DFT results

La3LuO6 (#148), La_Lu^0 center (site 1 of 2), 40-atom cell; hybrid DFT (HSE06); theoretical maximum bandgap in the neighbourhood of the Fermi energy 5.271 eV; theoretical ε(lowest unoccupied) − ε(highest occupied) 5.271 eV
CaAgSeCl (#166), Pb_Ag center, 1 in 8; r²SCAN+D3(BJ); total spin magnetic moment of the cell 0.960 μ_B; highest spin magnetic moment among all atomic sites 0.110 μ_B
WPt2Cu (#65); DFT (r2SCAN); lattice constant a 3.925 Å; b 3.930 Å; c 7.453 Å; crystal density 18.42 g/cm³; average nearest-neighbor distance ⟨dNN⟩ 2.690 Å; average bond length from W to its 12 closest atoms 2.752 Å
BeCdSe2 (0 1 0) (#26), 7.0 Å film; HSE12s; theoretical band gap 2.88 eV